Simulation summary

With HSE06, we obtain for a substitutional strontium impurity at the potassium site (SrK) in KHgC2N2I (Cmcm) (1 in 6) (remark: doubtful) a ΔE_sub of -0.13 eV.
With r²SCAN, we obtain for a substitutional gold impurity at the nickel site (AuNi) in nickel cobaltite (I41/amd) (1 in 4) (remark: doubtful: it includes the strain energy of another functional's geometry) a ΔE_sub of 2.98 eV.
With LDA, we obtain for a substitutional sodium impurity at the tin site (NaSn) in chalcopyrite zinc tin phosphide (1 in 8) (remark: doubtful: it includes the strain energy of another functional's geometry) a ΔE_sub of 1.75 eV.
Calculations on a substitutional bismuth impurity at the selenium site (BiSe) (site 5 of 6) in ordered WSe1.5Te0.5 (P1) (1 in 12) with optB88-vdW (remark: doubtful: it includes the strain energy of another functional's geometry) yield a ΔE_sub of 2.50 eV.
Calculations on Sb substituting for Ge (4-fold site) in Ti4Pt3NiGe4 (P-4m2) (1 in 16) with PBEsol yield a ΔE_sub of 0.79 eV.
Calculations on a substitutional titanium impurity at the magnesium site (TiMg) in bridgmanite (magnesium metasilicate) (Pnma) (1 in 8) with r²SCAN yield a ΔE_sub of 2.23 eV.
With r2SCAN+D3(BJ), we obtain for a substitutional chlorine impurity at the phosphorus site (ClP) in Sc2HfP2 (P4/mbm) (1 in 16) a ΔE_sub of 1.14 eV.
Calculations on a substitutional bromine impurity at the selenium site (BrSe) in MgAl2Se4 (I-42m) (1 in 20) with MS1 (remark: doubtful: it includes the strain energy of another functional's geometry) yield a ΔE_sub of 1.92 eV.
Calculations on a substitutional lead impurity at the aluminum site (PbAl) (site 3 of 3) in RuAl6 (Cmcm) (1 in 24) with r2SCAN+rVV10 yield a ΔE_sub of 1.97 eV.
Calculations on a substitutional cesium impurity at the barium site (CsBa) in BaIrGe (P213) (1 in 8) with PET-OMat-S (machine-learned potential) yield a ΔE_sub of 1.99 eV.
Calculations on a substitutional chlorine impurity at the fluorine site (ClF) in RbF2 (I4/mmm) (1 in 16) with HSE06 yield a ΔE_sub of -1.14 eV.
Calculations on a substitutional gallium impurity at the zinc site (GaZn) in ordered Mg0.75Zn0.25O (P-43m) (1 in 4) with r²SCAN (remark: doubtful) yield a ΔE_sub of 0.84 eV.
With HSE06, we obtain for a substitutional aluminum impurity at the tin site (AlSn) in HgSnBi2 (Fm-3m) (1 in 8) (remark: doubtful) a ΔE_sub of -0.21 eV.
With optB88-vdW, we obtain for a substitutional cadmium impurity at the gallium site (CdGa) in Ti4GaN2 (Cmcm) (1 in 6) (remark: doubtful: it includes the strain energy of another functional's geometry) a ΔE_sub of 1.77 eV.
Calculations on a substitutional nitrogen impurity at the carbon site (NC) (next to 3 Cr and 3 Ti) in TiCr3C2Si2 (P3m1) (1 in 8) with PBEsol yield a ΔE_sub of -1.41 eV.
With r²SCAN, we obtain for a substitutional tin impurity at the silicon site (SnSi) in Ba2SiSe4 (P21/m) (1 in 4) a ΔE_sub of 0.84 eV.
Calculations on a substitutional hafnium impurity at the tantalum site (HfTa) in TaMnPt2 (P4/mmm) (1 in 8) with r2SCAN+rVV10 yield a ΔE_sub of -1.10 eV.
With vdW-DF2, we obtain for a substitutional sodium impurity at the titanium site (NaTi) in B11 TiAg (P4/nmm) (1 in 16) (remark: doubtful: it includes the strain energy of another functional's geometry) a ΔE_sub of 1.61 eV.
With OFR2, we obtain for a substitutional aluminum impurity at the tantalum site (AlTa) in α-tantalum hemicarbide (1 in 18) (remark: doubtful: it includes the strain energy of another functional's geometry) a ΔE_sub of 1.74 eV.
With SevenNet-0 (machine-learned potential), we obtain for Ru substituting for Si in ZrNi2Si2 (I4/mmm) (1 in 10) a ΔE_sub of 1.64 eV.
With r2SCAN+D3(BJ), we obtain for a substitutional iodine impurity at the sulfur site (IS) (next to 3 Bi) in Bi3SbS3Te3 (Cm) (1 in 9) a ΔE_sub of 0.15 eV.
With HSE06, we obtain for a substitutional indium impurity at the palladium site (InPd) (11-fold site) in palladium silicide (P31m) (1 in 18) (remark: doubtful: it includes the strain energy of another functional's geometry) a ΔE_sub of 1.74 eV.
Calculations on Sr substituting for Ba (site 2 of 2) in Ba3Sc2BiO9 (P-3m1) (1 in 6) with r²SCAN yield a ΔE_sub of 0.26 eV.
Calculations on Ti substituting for In in zinc-blende InSb (F-43m) (1 in 16) with BEEF-vdW (remark: doubtful) yield a ΔE_sub of 0.72 eV.